Simulation summary

compound & symmetry & functional & remark & result \\
\hline
GaTi₃C₂ MAX phase & - & HSE06 + SOC & - & undoped conductivity over relaxation time (c, 300 K) 63 ×10¹⁸ per Ω m s; undoped conductivity over relaxation time (c, 600 K) 68 ×10¹⁸ per Ω m s; undoped conductivity over relaxation time (c, 900 K) 73 ×10¹⁸ per Ω m s \\
Sr2CuZn2P3 & P63/mmc & HSE06 + SOC & - & undoped conductivity over relaxation time (c, 600 K) 0.0017 ×10¹⁸ per Ω m s \\
GaSe & P-6m2 & r2SCAN + SOC & - & undoped conductivity over relaxation time (a, 600 K) 3.7e-06 ×10¹⁸ per Ω m s; undoped conductivity over relaxation time (c, 600 K) 7.7e-06 ×10¹⁸ per Ω m s \\
ScBiS₃ & R3c, rhombohedral & HSE06 + SOC & - & undoped conductivity over relaxation time (a, 900 K) 0.00047 ×10¹⁸ per Ω m s; undoped conductivity over relaxation time (c, 900 K) 0.00058 ×10¹⁸ per Ω m s \\
Al₂CuAgO₄ & P6̄m2, hexagonal & r2SCAN + SOC & The undoped crystal's own electrons and holes change the coefficient by 10 μV/K or more up to 10¹⁸ per cm³ at 900 K, and the second set's often at heavier doping and lower temperature too. Those values hang on the gap, and on giving electrons and holes the same relaxation time. r2SCAN usually makes a gap too narrow. HSE06 gives these bands a gap of 2.34 eV & undoped conductivity over relaxation time (600 K) 8.1e-05 ×10¹⁸ per Ω m s \\
W₃Se₂S₄ & P3m1, trigonal & r2SCAN + SOC & The undoped crystal's own electrons and holes change the coefficient by 10 μV/K or more up to 10¹⁹ per cm³ at 900 K, and the second set's often at heavier doping and lower temperature too. Those values hang on the gap, and on giving electrons and holes the same relaxation time. r2SCAN usually makes a gap too narrow. HSE06 gives these bands a gap of 1.06 eV & undoped conductivity over relaxation time (c, 600 K) 5.3e-05 ×10¹⁸ per Ω m s; undoped conductivity over relaxation time (c, 900 K) 0.0028 ×10¹⁸ per Ω m s \\
SnGe₄Te₄Se & R3m, rhombohedral & HSE06 + SOC & - & undoped conductivity over relaxation time (c, 300 K) 4.3e-05 ×10¹⁸ per Ω m s; undoped conductivity over relaxation time (c, 600 K) 0.038 ×10¹⁸ per Ω m s; undoped conductivity over relaxation time (c, 900 K) 0.47 ×10¹⁸ per Ω m s \\
BiSrLi & Pnma, orthorhombic & HSE06 + SOC & - & undoped conductivity over relaxation time (c, 300 K) 5.6e-05 ×10¹⁸ per Ω m s; undoped conductivity over relaxation time (c, 600 K) 0.025 ×10¹⁸ per Ω m s; undoped conductivity over relaxation time (c, 900 K) 0.27 ×10¹⁸ per Ω m s \\
Cr₂ThB₆ & Immm, orthorhombic & HSE06 + SOC & - & undoped conductivity over relaxation time (c, 300 K) 200 ×10¹⁸ per Ω m s; undoped conductivity over relaxation time (c, 600 K) 200 ×10¹⁸ per Ω m s; undoped conductivity over relaxation time (c, 900 K) 210 ×10¹⁸ per Ω m s \\
SnRb₂As₂ & Ibam, orthorhombic & HSE06 + SOC & - & undoped conductivity over relaxation time (a, 900 K) 0.00019 ×10¹⁸ per Ω m s; undoped conductivity over relaxation time (b, 900 K) 0.00019 ×10¹⁸ per Ω m s; undoped conductivity over relaxation time (c, 900 K) 0.00052 ×10¹⁸ per Ω m s \\
orthorhombic perovskite HfBaS₃ & - & HSE06 + SOC & - & undoped conductivity over relaxation time (a, 900 K) 5.1e-05 ×10¹⁸ per Ω m s; undoped conductivity over relaxation time (b, 900 K) 6.7e-05 ×10¹⁸ per Ω m s; undoped conductivity over relaxation time (c, 900 K) 4.6e-05 ×10¹⁸ per Ω m s \\
CIPS (CuInP2S6) & Cc & r2SCAN + SOC & - & undoped conductivity over relaxation time (900 K) 6.2e-05 ×10¹⁸ per Ω m s \\